DFT results

HSE gives Bi substituting for Si (6-fold site) in BaSi4O9 in P-6c2 (1 in 8) (remark: doubtful: it includes the strain energy of another functional's geometry) an energy of substitution of 6.83 eV. r²SCAN predicts that P_{Te} (next to 3 Ti) in trigonal Mn1 Te4 Ti1 in P-3m1 (1 in 16) (remark: doubtful: it includes the strain energy of another functional's geometry) has an energy of substitution of 0.62 eV. PET-MAD-S 1.6 (machine-learned potential) gives Ge_{Ga} (site 2 of 3) in orthorhombic ordered Mg0.5Zn1.5LaGa2 in C222 (1 in 12) an energy of substitution of 0.12 eV. PET-OMat-S (machine-learned potential) gives Au substituting for Ni (next to 2 Cr, 2 Fe and 8 Ni) in CrFeNi6 in P4/mmm (1 in 24) an energy of substitution of 0.66 eV. GGA-PBEsol predicts that Ga_{Zn} in tetragonal ordered SrMg0.8Zn0.2 in P4/mmm (1 in 4) has an energy of substitution of -0.55 eV. r2SCAN+SOC gives Mg_{Ag} (4-fold site) in tetragonal Ag2 Ba1 Bi1 P1 in P4/nmm (1 in 16) (remark: doubtful) an energy of substitution of -1.17 eV. MS-B86bl predicts that Zr_{Nb} in tetragonal Nb1 Sc2 Si2 in P4/mbm (1 in 6) (remark: doubtful: it includes the strain energy of another functional's geometry) has an energy of substitution of -0.24 eV. HSE predicts that As_{Sn} in cubic Rh6 Sb1 Sn1 in Fm-3m (1 in 4) has an energy of substitution of 0.12 eV. r2SCAN+SOC predicts that Pb_{Ta} in trigonal B6 Nb1 Ta2 in P-31m (1 in 6) has an energy of substitution of 8.30 eV. PET-OMAD-S (machine-learned potential) predicts that Al substituting for Si (site 1 of 3) in Sr2Pt3GaSi4 in C222 (1 in 12) has an energy of substitution of -0.08 eV. MACE-MPA-0+D3(BJ) (machine-learned potential) predicts that Rh substituting for As (6-fold site) in As2Se3 in C2/m (1 in 12) has an energy of substitution of -0.91 eV. HSE predicts that I_{Te} in tetragonal Hf5 Te4 in I4/m (1 in 12) has an energy of substitution of 1.22 eV.